Simulation summary

PBE predicts that In₇AlP₂As₆ in Pm, monoclinic has a lattice parameter a of 8.600 Å, a unit-cell parameter b of 4.289 Å, a c of 12.13 Å, a volumetric mass density of 4.981 g cm⁻³, a mean NN distance of 2.588 Å and a cell angle beta (conventional cell) of 90.00 °. PBE predicts that BaTiO2S in Pm (-1.6% uniaxial strain along [010]) has a lattice parameter a of 4.949 Å, a unit-cell parameter b of 3.726 Å, a c of 5.024 Å, a volumetric mass density of 4.468 g cm⁻³, a mean NN distance of 2.109 Å and a shortest bond length from O to its first coordination sphere of 1.743 Å. PBE predicts that a 2D form of Hf₃Se₅Te has a lattice parameter a of 3.804 Å, a unit-cell parameter b of 19.75 Å, a mean NN distance of 2.698 Å, a thickness between the outermost atoms of 3.459 Å, a shortest bond length from Hf to its first coordination sphere of 2.665 Å and a longest Hf–X distance (X = first-shell neighbor) of 2.910 Å. PET-OMAD-S (machine-learned potential) gives WMo₃N₄ in P3̄m1, trigonal (-2% biaxial strain in the (0001) plane) a ΔE vs. the undeformed cell of 15.39 meV per atom and a ⟨σ∥⟩ (tension positive) of -12.95 GPa. LDA predicts that lithium gallium oxide in P4/mmm, tetragonal has a reciprocal of the direction-averaged inverse hole effective mass of 1.125 m_0. LDA predicts that SbBN₂ in P6̄m2, hexagonal has a density of electronic states g(E) within roughly 0.2 eV on either side of the Fermi level of 0.417 states/eV per atom. PBEsol gives AlGa₂Sb₃ in P3m1, trigonal a Debye temperature ΘD from the average sound velocity of 263.2 K. PBEsol predicts that InGa₂Bi₃ in P3m1, trigonal (+2.25% biaxial strain in the (10-10) plane) has a density of electronic states g(E) within roughly 0.2 eV on either side of the Fermi level of 0.155 states/eV per atom.